Simulation summary

Zn₂PBr, freestanding sheet
functional: revPBE+SOC
remark: doubtful
ionization potential (IP): 4.12 eV

Sc₂SeTe₂, freestanding sheet, +3% in-plane uniaxial strain perpendicular to the shortest lattice vector
functional: GGA-PBEsol
ionization potential (IP): 5.37 eV

WRe2S3Se3, sheet
functional: GGA-PBEsol
remark: doubtful
ionization potential (IP): 4.49 eV

Sc₂In₂SeS₃Te₂, freestanding sheet
functional: r²SCAN
remark: doubtful
ionization potential (IP): 5.78 eV

TiSn2Se6, sheet, +1.5% uniaxial strain along a shortest lattice vector
functional: LAK
ionization potential (IP): 6.09 eV

ZrS₂, freestanding sheet, using the ZrSe₂ cell parameters
functional: GGA-PBE
ionization potential (IP): 6.77 eV

SnZnTe2, sheet
functional: GGA-PBE
remark: doubtful
ionization potential (IP): 5.67 eV

WSSe, sheet, +2% biaxial strain in its plane
functional: GGA-PBEsol
remark: doubtful
ionization potential (IP): 5.80 eV